With rSCAN, we obtain for La$_{2}$RuPd (P4/mmm) a density of states within about 0.2 eV of the Fermi level of 0.290 states/eV per atom.